Calculated properties

compound  symmetry  system  theory  calculated E_g^dir [eV]
ordered Sn0.5Si0.5O2  I-4m2, No. 119  -  PBEsol  2.705
In1 N1 O4  P3221, No. 154  -1% uniaxial strain along [11-20]  HSE06@PBE  3.767